DFT results

We ran SevenNet-l3i5 (machine-learned potential) on CoAl₃ intermetallic (Pm-3m) and found that its longitudinal speed of sound in a polycrystal is 6.649 km/s, its transverse speed of sound in a polycrystal is 3.274 km/s and its elastic Debye temperature is 459.0 K.
In the lab, unstrained HgTe (F-43m) shows a longitudinal speed of sound of 2.76 km/s (298 K) and a Debye temperature of 141.5 K. We ran CHGNet 0.3.0 (machine-learned potential) on zinc blende mercuric telluride (lattice fixed to that of CdTe) and found that its longitudinal speed of sound in a polycrystal is 1.990 km/s, its transverse speed of sound in a polycrystal is 0.326 km/s and its elastic Debye temperature is 33.42 K.